Calculated properties

compound & space group & case & method & remark & result \\
\hline
triclinic V8Al2YNaK2Si14O46 & P1, No. 1 & - & r²SCAN+U+rVV10 & - & V/N 18 Å³/atom \\
La2MoO6 & P-1 & (11-1) surface & r2SCAN & - & surface energy per unit area 0.1 J/m² \\
trigonal Zn2SrN2 & P-3m1, No. 164 & - & r2SCAN & - & V/N 13 Å³/atom \\
Mn4RhIr & P4/mmm & - & r2SCAN & - & magnetic moment 0.0 Bohr magnetons per atom \\
tetragonal TcPtO4 & I41md, No. 109 & (101) face & r2SCAN & - & surface energy per unit area 1.4 J/m² \\
tetragonal Pd12Co3Ti4Sc & P4mm, No. 99 & (100) face & r2SCAN & - & surface energy per unit area 2.1 J/m² \\
Cu2MoO6 & C2/m & - & r²SCAN+rVV10 & the magnetic order is undecided & highest magnetic moment on any atom 0.65 μB; magnetization 0.00 T; magnetic energy difference ΔE = E_other − E_FM (lowest-energy other order) -42 meV per magnetic atom \\
pyrite-type magnesium ditelluride & - & - & r2SCAN & - & shear modulus 25 GPa; Young's modulus 63 GPa \\
perovskite Fe4Cu3BiO12 & - & - & r²SCAN+U & - & ρ 6.66 g/cm3; energy above the convex hull of competing phases 18 meV per atom \\
orthorhombic magnesium orthovanadate (Mg3V2O8) & Cmce, No. 64 & - & r2SCAN & - & shear modulus 71 GPa; Young's modulus 177 GPa \\
monoclinic CrV3Zr4As4 & P21/m, No. 11 & (001) face & r2SCAN & - & surface energy per unit area 2.0 J/m² \\
CsPO3 & Pbcm & - & r²SCAN0 & - & theoretical VBM–CBM gap 7.8 eV \\
ScInN2 & P3 & - & r2SCAN & - & V/N 14 Å³/atom \\
trirutile magnesium bismuthate & - & - & r²SCAN+rVV10 & - & formation energy from the elements -1.5 eV per atom \\
monoclinic TeSeO & P21, No. 4 & - & r²SCAN+rVV10 & - & formation energy from the elements -0.5 eV per atom \\
tetragonal NiTlCs2Br3Cl3 & I4/mmm, No. 139 & - & r2SCAN & - & ρ 4.61 g/cm3; energy above the convex hull of competing phases 68 meV per atom; cohesive energy E_c 2.99 eV per atom \\